| crystal | symmetry | method | enthalpy of formation [eV per atom] |
|---|---|---|---|
| ZnMo2O4 | Fd-3m | r²SCAN+U | -1.9 |
| orthorhombic TaAgTe₃ | Cmcm | r²SCAN | -0.2 |
| La2Lu2TeSe5 | Cm | optB86b-vdW | -1.9 |
| Cs2ThO3 | P63/mcm | r²SCAN | -2.6 |
| La9Ni2Sb3As6 | P-3m1 | r²SCAN | -1.5 |
| TlPbBiF6 | P3 | r²SCAN | -2.4 |
| YAgCd2Te4 | P3m1 | r²SCAN+rVV10 | -0.8 |
| HfZrO4 | P21 | HSE06 | -3.6 |